Task: estimate the DFT-r2SCAN result for a Zn atom (bonded to 4 O; 3.73 Å from the defect) (the lower in coupling of 2 such) at interstitial H (charge -1; as H on metal; nearest metals Ga at 1.6 Å, In at 1.9 Å, Zn at 2.7 Å, Zn at 3.0 Å and Ga at 3.2 Å) in amorphous multicomponent oxide with In, Ga and Zn cations in a mole ratio of 2:1:3 (remark: such values missed their lab check; a learned potential made the glass; usually not the lowest form at this charge; the sign means little, as η is near 1).
Answer: ⁶⁷Zn quadrupole coupling C_Q (eQV_zz/h) -25.7 MHz and ηQ 0.97

Q: What does ωB97X-D3(BJ) give for the gas-phase addition Mo((CH3)3CN)2(N(CH3)2)2 + N2H4 → Mo((CH3)3CNH)((CH3)3CN)(N(CH3)2)2(NH2NH)?
A: The Hirshfeld charge at the Mo center of the product is 0.81 e.

Q: What does LC-ωPBE-D3(BJ)/SMD//B3LYP-D4 give for the aqueous cleavage of the Si-Si bond of SiF3-SiH2SiH3 (a cluster model of silicon) by HF2⁻ (3 further explicit waters, etchant at 1 mol/L, associative path) (remark: this method missed its lab check; no saddle was found, so a constrained structure stands in for it)?
A: The ΔG of TS1 for Si-F bond formation at 25 °C with respect to the separate reactants is 31.2 kJ mol⁻¹.

Task: estimate the optB86b-vdW on r2SCAN geometries result for dissolved Sb in Mo2C [Pbcn] (rich limits set by the pure elements or spontaneous vacancies, ignoring other compounds) (remark: the same calculation in r2SCAN missed its lab check; this route is in doubt).
Answer: Mo-rich equilibrium activation enthalpy of diffusion via V_Mo, with its most stable site as the zero of energy 4.81 eV and Q (V_Mo mechanism, equilibrium, C-rich, from the most stable site) 4.53 eV

Q: What does RPBE on r2SCAN geometries give for dissolved Rh in VN [P-6m2] (rich limits set by the pure elements or spontaneous vacancies, ignoring other compounds) (remark: not checked against measurements)?
A: The Q_int (equilibrium, V-rich, from the most stable site) is 8.18 eV and the Q_int (equilibrium, N-rich, from the most stable site) is 10.13 eV.

Q: What does r2SCAN+rVV10 give for the reaction La-O + HBr → La-Br + H-O of one molecule with one La-O bond in amorphous La2Si2O7 (at one 2.52 Å bond picked as typical, with the attacked La bonded to 8 O, and the leaving O to 1 Si and 3 La at angles of 96°, 113° and 125° to the bond) (remark: a learned potential made the glass; the molecule falls apart with no barrier; the attacked bond doesn't fully break)?
A: The calculated zone-center band gap of the reacted supercell is 4.31 eV.

Task: estimate the RPBE result for a single Re adatom on Ni(111) (remark: functionals disagree on its spin).
Answer: d(ad–Ni), shortest, most stable site 2.32 Å, perpendicular height over the clean surface's highest atom, in the most favorable site 1.76 Å, q_Bader at the most stable adsorption site 0.09 e, absolute value of the Hirshfeld-projected spin moment on the adatom, most stable site 2.35 Bohr magnetons and hcp-hollow energy minus fcc-hollow energy -0.050 eV

Task: estimate the DFT-r2SCAN result for La_i in amorphous SrTiO3 (charge state +3, EF at midgap, averaged over the lowest-energy site of each cell) (remark: not checked against measurements; a learned potential made the glass).
Answer: solution energy referenced to bulk La -5.62 eV and E_sol (ref. free La atom) -9.55 eV

Q: What does PBEsol on r2SCAN+rVV10 geometries give for a shorted capacitor of polar (Pca21) Hf0.5Zr0.5O2 (001) between W(110) electrodes (8 cation planes thick, ordered alloy, bcc W strained to fit the film, abrupt single-domain model, polarization counted from cubic fluorite, with 1/2 O removed and 1/2 N added for each outermost cation at its top interface) (remark: not checked against measurements; such voltages were far off in lab checks, mostly with the wrong sign)?
A: The built-in voltage Vbi (top minus bottom electron barrier, D = 0) is -0.29 V.

Task: estimate the r2SCAN+rVV10 result for the reaction Si-O + NH3 → Si-NH2 + H-O of one molecule with one Si-O bond in amorphous TiSi2O6 network (at one 1.61 Å bond picked for a low product, with the attacked Si bonded to 4 O, and the leaving O to 1 Si and 1 Ti at an angle of 159° to the bond, before the molecule comes) (remark: a learned potential made the glass).
Answer: Bader charge on Si at the site of attack 3.25 e and q_Bader(leaving O) -1.40 e

Task: estimate the r2SCAN on r2SCAN+rVV10 geometries result for a C atom (bonded to 2 H and 2 F) of intact adsorbed CH2F2 on HfO2 (amorphous, 6.7 surface OH per nm²) (0.84 nm⁻² coverage) (remark: one small patch, and a learned potential made the glass).
Answer: ground-state QTAIM charge of C 1.08 e

Q: What does RPBE//rev-vdW-DF2 give for RuF2* + H* → RuF* + HF* on RuAl(110) (Al/Ru termination) (remark: the saddle is only one stage's, and another may be higher; DFT didn't follow the whole path)?
A: The reaction barrier referenced to the separately adsorbed reactants is 1.42 eV.

Task: estimate the CCSD(T)//ωB97X-D3(BJ) result for the dissociative (e,2e) reaction of gas-phase ReBr5 leading to neutral ReBr4 and the Br⁺ ion (remark: not checked against measurements).
Answer: reaction threshold energy from thermochemistry at 0 K 13.67 eV

Task: estimate the RPBE on r2SCAN geometries result for an Ag_{P} center in MoP [#187] (Δμi ≤ 0 and vacancy E_f ≥ 0 as the only bounds on the rich limits, no limits from other compounds) (remark: not checked against measurements).
Answer: solution energy of Ag under Mo-rich conditions, relative to bulk Ag 2.61 eV and solution energy of Ag under P-rich conditions, relative to bulk Ag 3.87 eV

Q: What does HISS give for interstitial H in amorphous In-Si-Zn oxide (In:Si:Zn = 3:1:2) (145-atom sample no. 3) (remark: a learned potential made the glass; not checked against measurements)?
A: The energy below the CB edge at which the formation energies of the most stable +1 site and the most stable -1 site cross (hydride only for charge -1) is -0.17 eV and the depth of the thermodynamic transition level ε(+1/-1) below the CBM, using the most stable site for each charge is 0.03 eV.

Q: What does rev-vdW-DF2//r2SCAN+rVV10 give for the etch reaction NiF2(s) + CH3OH(g) → NiF(OCH3)(g) + HF(g) of bulk solid phase of NiF2 [P42/mnm] (remark: only r2SCAN+rVV10 has a lab check's verdict)?
A: The total reaction energy per atom removed is 2.29 eV.

Task: estimate the DFT-HSE06 result for a Pd_{Ge} center in Ge-I (most stable configuration of each charge state) (remark: the spin is unsure).
Answer: ε(0/−1) − Ev 0.46 eV, pressure coefficient of ε(0/-1) − EV 8 meV/GPa and pressure coefficient of the (0/-1) transition level relative to the conduction band, as depth below the CBM 43 meV/GPa

Q: What does PBE0-D3(BJ) on r2SCAN+rVV10 geometries give for the reaction Y-O + NH3 → Y-NH2 + H-O of one molecule with one Y-O bond in amorphous Y2Si2O7 network (for one 2.3 Å bond chosen as representative, with 7 O around the Y under attack and 4 Y around the leaving O, at 98°, 105° and 125° to the bond) (remark: the same calculation in r2SCAN+rVV10 missed its lab check on reaction energies; a learned potential made the glass; other bonds change too; the search is unsure in glasses with a metal; the attacked bond doesn't fully break)?
A: The net reaction energy E_rxn (reference: molecule in vacuum and empty glass matrix, negative values favorable) is 0.84 eV.

Task: estimate the LAK on r2SCAN geometries result for an O atom (bonded to 3 Ga; to 4 Ga without the defect; 2.82 Å from the defect) at an O vacancy holding one H (charge -1; as H on metal; the missing O was bonded to 3 Ga and 1 Zn; nearest metals Ga at 1.6 Å, Ga at 1.7 Å, Ga at 2.3 Å, Zn at 2.6 Å and Ga at 3.4 Å) in amorphous Ga-Zn mixed oxide with a molar Ga-to-Zn ratio of 5:1 (remark: such values missed their lab check; a learned potential made the glass; metals trap two of the electrons).
Answer: NQCC C_Q for ¹⁷O -3.48 MHz

Q: What does r2SCAN ΔSCF on r2SCAN+rVV10 geometries give for a surface O atom (bonded to Si, and to Cr of the adsorbate; 0.4 Å below the adsorbate-free surface's top heavy atom) beside the adsorbed product of the step O-H* + CrO2Cl2 → O-CrO2Cl* + HCl on α-cristobalite SiO2(101) with 4.9 single silanols per nm² (coverage 0.61 per nm²) (remark: its lab check passed, but had no case like this; the product may have lower forms)?
A: The initial-state contribution to the O 1s core-level shift relative to the substrate peak is 1.28 eV.

Task: estimate the r2SCAN+rVV10 result for the reaction O-H* + SnCl4 → O-SnCl3* + HCl (first ligand exchange) on hydroxylated cubic bixbyite In2O3(111) with 3.4 bridging OH groups per nm² (1.78 nm² surface cell).
Answer: d_Sn-O (new bond, final state) 2.05 Å

Task: estimate the HSE06 ΔSCF on r2SCAN geometries result for a Zn atom (neighbours O at 1.92, 2.03 and 2.07 Å; H at 1.60 Å; nearest metal Zn at 2.56 Å; 1.6 Å from the defect) at interstitial H (charge -1; as H on metal; nearest metals Zn at 1.6 Å, Zn at 1.8 Å, Ga at 2.9 Å, Zn at 3.2 Å and Zn at 3.3 Å) in amorphous Ga-Zn oxide (Ga:Zn = 1:1) (remark: not checked against measurements; a learned potential made the glass; usually not the lowest form at this charge; without the cell's charged background, about 0.2 eV higher per unit of positive charge).
Answer: Zn 2p core-level shift (CLS) from the mean Zn binding energy in the pristine film -0.01 eV

Q: What does r2SCAN+rVV10 give for the reaction O-H* + LaCp3 → O-La(C5H5)2* + CpH (first ligand exchange) on hydroxylated hexagonal La2O3(0001), with 10.0 OH per nm² (1.20 nm² cell)?
A: The d(H–C) at the TS (bond formed) is 1.29 Å, the d(La–O) at the TS (bond formed) is 2.54 Å, the d(O–H) at the TS (bond cleaved) is 1.38 Å, the TS bond length r(La–C), shortest of 5 bonds broken in the reaction is 3.17 Å, the TS bond length r(La–C), longest of 5 bonds broken in the reaction is 4.76 Å and the lower bound on the imaginary mode frequency at the first-order saddle point is 778 cm⁻¹.

Task: estimate the PBE0-D3(BJ)//ωB97X-D3(BJ) result for gas-phase SnCl3(hfac) → SnCl3 + hfac (hfac: hexafluoroacetylacetonato) (remark: not checked against measurements).
Answer: bond cleavage energy at 0 K 2.91 eV

Task: estimate the DFT-HSE06 result for the F dopant at the O site of amorphous In-Ga-O with cation ratio In:Ga = 1:5 (O site, first coordination shell in the undefected structure: 2 Ga (1.84, 1.87 Å) + 1 In (2.09 Å)) (remark: a learned potential made the glass; not checked against measurements; one site in one model; includes a lasting rearrangement of the glass).
Answer: energy change on filling the oxygen vacancy from ½F2 (charge 0 before and +1 after, Fermi level at the conduction band edge, negative if favourable) -4.56 eV

Task: estimate the HISS result for oxygen vacancy with incorporated nitrogen near the interface between amorphous SiO2 and the amorphous InGaZnO4 beneath it (0.3 Å from interface 1 on the amorphous SiO2 side) (remark: one site in one model; a metastable level in HSE06; the defect moves or rebonds away from this site; a nearby site is lower; a lower state of another sort isn't counted; includes a wider rearrangement of the stack; an unsure charge correction; its depth differs with its charge; the same calculation in HSE06 missed its lab check).
Answer: Et − Ev (+4/+3), a-InGaZnO4 1.90 eV

Q: What does ωB97X-D3(BJ) give for gaseous CoCp(CO)(py) (name: carbonyl(cyclopentadienyl)(pyridine)cobalt) (remark: a ground state's spin is unsure)?
A: The shortest center-to-ligand Co-C distance is 1.819 Å, the largest Co–C separation between centre and ligand is 2.276 Å, the cobalt–nitrogen distance is 2.182 Å, the C–Co–Cp(centroid) angle is 127 degrees, the angle between the Co–C and Co–N bonds is 103 degrees and the ∠(Cp_cent–Co–N) is 129 degrees.

Q: What does LAK on r2SCAN geometries give for an In atom (bonded to 5 O; to 6 O without the defect; 2.66 Å from the defect) at interstitial H (charge -1; as a hydroxyl; nearest metals Zn at 2.5 Å, In at 2.5 Å, Zn at 2.6 Å, In at 2.7 Å and Zn at 2.7 Å) in amorphous In-Zn mixed oxide with a molar In-to-Zn ratio of 1:3 (remark: such values missed their lab check, which had only other elements; a learned potential made the glass; it may ionize in a larger cell; metals trap two of the electrons, and in HSE06 such forms are almost never as stable as charge +1)?
A: The ¹¹⁵In NMR quadrupolar coupling parameter C_Q is -271 MHz.

Task: estimate the HISS result for a Sr_{Al} center in w-AlN (net magnetization 1 μB (q = 0), 0 μB (q = -1)) (remark: from an extrapolated curve; such barriers missed their lab check, and real ones can be far lower).
Answer: classical thermal barrier for hole capture from the 1D configuration-coordinate model, starting charge state -1 0.20 eV

Task: estimate the RPBE ΔSCF on r2SCAN+rVV10 geometries result for a C atom (in C8H23N2Si; bonded to 3 H and C; 4.0 Å above the adsorbate-free surface's top heavy atom; one of 2 alike) of reacted SiH2(NEt2)2 (turned into C8H23N2Si (with H from the slab, on Ru)) on H/Ru(0001) (1 ML, fcc hollow) (0.63 nm⁻² coverage) (remark: not checked against measurements; other products may be lower; the hole is probably overscreened in this small cell).
Answer: core-level C 1s binding-energy shift (relative to C bonded to 3 H and C in gaseous SiH2(NEt2)2, after adding the adsorbate-free surface's work function) 0.49 eV

Q: What does DFT-r2SCAN give for an O atom (bonded to 2 In and 1 Ga; 3.25 Å from the defect) at an O vacancy (charge 0; the missing O was bonded to 2 In and 1 Ga; nearest metals In at 1.9 Å, In at 2.1 Å, Ga at 2.1 Å, In at 3.4 Å and In at 3.5 Å) in amorphous In-Ga mixed oxide with a molar In-to-Ga ratio of 3:1 (remark: not checked against measurements; a learned potential made the glass; it may ionize in a larger cell; with the core hole its sign may differ)?
A: The initial-state O 1s core-level binding energy shift relative to the O average in the defect-free film is -0.27 eV and the O 1s BE shift (initial state only, same atom, defective minus pristine) is -0.06 eV.

Task: estimate the PBEsol ΔSCF on r2SCAN+rVV10 geometries result for a C atom (in C2H6Al; bonded to 3 H and Al, and to Zn of the surface) of reacted AlMe2Cl (split into C2H6Al (on F, O and Zn) and Cl (on Zn)) on ZnO(10-10) (wurtzite), fluorinated, 11.9 F per square nanometre (0.75 nm⁻² coverage) (remark: its lab check passed, but had no case like this; the surface is metastable, as it has a lower form; other products may be lower).
Answer: C 1s BE (vs. E_vac of the adsorbate-free surface, one-point calibration to experiment) 290.19 eV